Computed values

cubic perovskite Cl3CsYb
functional: HSE06
volume: 33.1 Å³/atom

La2Cu intermetallic in I4/mcm
functional: PBEsol
bulk modulus: 39 GPa